Calculated properties

## Au2 Co1 Zr6 (space group P-62m)
r2SCAN results
imaginary dielectric function ε<sub>2</sub> (interband only) at 0.5 eV: 96
imaginary dielectric function ε<sub>2</sub> (interband only) at 0.75 eV: 69
imaginary dielectric function ε<sub>2</sub> (interband only) at 1 eV: 39
imaginary dielectric function ε<sub>2</sub> (interband only) at 1.25 eV: 29
imaginary dielectric function ε<sub>2</sub> (interband only) at 1.5 eV: 28
imaginary dielectric function ε<sub>2</sub> (interband only) at 2 eV: 19

## O24 P6 Sn1 Ta3 (space group R3)
r2SCAN results
onset of opposite-spin states below the top of the valence band: 4.42 eV
CBM offset between the two spin channels: 0.10 eV

## Ni4Pd3Pt2 (space group C2/m)
r2SCAN results
elastic stiffness constant C<sub>46</sub>: -14.1 GPa

## Co2 Ni1 Pt1 (space group Pmma)
r2SCAN results
density of states at the Fermi energy including spin-orbit interaction: 0.75 per eV per atom
cohesive energy including spin-orbit coupling: 4.81 eV/atom

## Mg4 Na1 P3 (space group R-3m)
r2SCAN results
volume: 21.4 Å³/atom

## C14H19NO5 (space group P-1)
r²SCAN+rVV10 results
calculated band gap: 4.37 eV

## TlCeS2 (space group R-3m)
r²SCAN+rVV10 results
E_above_hull: 0.0 meV atom⁻¹
E<sub>coh</sub>: 4.89 eV/atom
crystal density: 6.03 g/cm^3
spin-orbit-corrected formation energy per atom: -1.636 eV/atom

## Hf2 Mg1 O5 (space group Cmcm)
r2SCAN results
modulus of hydrostatic compression: 160 GPa

## Hf2 Mg1 Sc4 (space group R-3m)
r2SCAN results
magnitude of C<sub>Q</sub>(Hf): 1355 MHz
highest-frequency Hf NQR line: 290 MHz

## Ba1 Nd2 O4 (space group Pnma)
r2SCAN results
elastic stiffness constant C<sub>44</sub>: 53.4 GPa
elastic stiffness constant C<sub>55</sub>: 47.2 GPa
elastic stiffness constant C<sub>66</sub>: 46.0 GPa

## Rb2 S8 Sn1 U3 (space group R3m)
r²SCAN+rVV10 shifted to the HSE06 gap results
calculated onset–gap separation (E<sub>onset</sub> − E<sub>gap</sub>): 0.14 eV
threshold energy for direct absorption of 10 per micrometer: 2.32 eV
absorption coefficient at 589 nm from direct transitions: 0.00 per μm
ideal solar cell efficiency η (thickness L = 0.5 μm, direct absorption): 16.2 %

## Ge4 La2 Sr3 (space group P2<sub>1</sub>/c)
r2SCAN results
average Sr Bader charge: 1.32 e
average La Bader charge: 1.38 e
average Ge Bader charge: -1.68 e